ordered CaHf0.5Ti0.5O3 (R3)
functional: r²SCANh
magnetization M: 0.00 μB per atom

RbNiPdF5 (Amm2)
functional: r²SCAN+U
ΔEf: -2.14 eV per atom

YCu4Hg (F-43m)
functional: DFT (r2SCAN)
ΔEf: -0.25 eV per atom

CsCu3TiSe4 (P21/m)
functional: DFT (r2SCAN)
computed bandgap: 1.47 eV

LaZnSn2 (P4/nmm)
functional: DFT (r2SCAN)
atomic volume: 26.0 Å³ per atom

LaEuCoAl6 (F-43m)
functional: DFT-PBE
ρ: 4.84 g cm⁻³
energy relative to the most stable decomposition products: 63 meV atom⁻¹
cohesive energy per atom: 3.95 eV per atom
density of states at the Fermi energy: 0.70 per eV per atom

Yb2AgAuSb2 (P3m1), spin polarization neglected
functional: DFT (r2SCAN)
ρ: 10.23 g cm⁻³
cohesive energy per atom: 3.41 eV per atom
density of states at the Fermi energy: 0.15 per eV per atom

La2Co15Al2 (R-3m)
functional: DFT (r2SCAN)
largest atomic magnetic moment: 1.83 Bohr magnetons
magnetisation μ0M: 1.06 T
absolute value of the spin polarization at EF: 47 %
energy by which FM order is favored over the best competing order: 162 meV per magnetic atom

Co4Be3As (Im-3m)
functional: DFT-PBEsol
atomic volume: 9.2 Å³ per atom

KCr2RuO6 (C2221)
functional: DFT (r2SCAN)
remark: the magnetic order is undecided
largest atomic magnetic moment: 2.30 Bohr magnetons
magnetisation μ0M: 0.24 T
energy by which FM order is favored over the best competing order: -124 meV per magnetic atom

CsKNiAs2 (Cmcm)
functional: DFT (r2SCAN)
atomic volume: 28.7 Å³ per atom

Au2O(CO3) (P-1)
functional: hybrid DFT (HSE06)
computed minimum direct energy gap: 1.48 eV